Simulation summary

β-phase PbF₂(111), reaction Pb* + 2 F* + pyridine(g) → Pb vacancy + PbF2(py)(g) (py = pyridine) at a top Pb atom (originally bonded to 7 F), 1.35 nm² cell | rev-vdW-DF2//r2SCAN+rVV10 (remark: not checked against measurements; the vacancy's form may be peculiar to r2SCAN+rVV10) | overall reaction energy per removed atom: 2.42 eV
bulk crystalline InF₃ [R-3c], etch reaction InF3(s) + 3 CF3COOH(g) → In(CF3COO)3(g) + 3 HF(g) | ωB97M-V//r2SCAN+rVV10 (remark: only r2SCAN+rVV10 has a lab check's verdict) | overall reaction energy per removed atom: 2.21 eV
HfF4(-111), reaction Hf* + 4 F* + 4 HCl(g) → Hf vacancy + HfCl4(g) + 4 HF(g) at a top Hf atom (originally bonded to 6 F), 1.78 nm² cell | ωB97M-V//r2SCAN+rVV10 (remark: r2SCAN+rVV10 missed its lab check on which materials etch) | overall reaction energy per removed atom: 3.70 eV
bulk crystalline ScF₃ [Pm-3m], etch reaction ScF3(s) + 3 Htfac(g) → Sc(tfac)3(g) + 3 HF(g) (tfac = trifluoroacetylacetonate) | rev-vdW-DF2//r2SCAN+rVV10 (remark: only r2SCAN+rVV10 has a lab check's verdict) | overall reaction energy per removed atom: 2.15 eV